Computed values

Compound & Space group & System & Theory & Remark & Isotropic part of the ⁴⁷Ti hyperfine tensor [MHz] & Axial component of the ⁴⁷Ti hyperfine tensor, (A∥ − a$_{iso}$)/2 [MHz] \\
\hline
rutile TiO2 & P42/mnm & Os on Ti's site, charge +1, spin 3/2, about D2h symmetry, nucleus: Ti with 6 O at 1.91 to 2.01 Å, 3.6 Å from the atom with the most spin, mean of 4 alike & PBEsol on HSE06 geometries & hardly checked against measurements for such a metal & -0.12 & -0.23 \\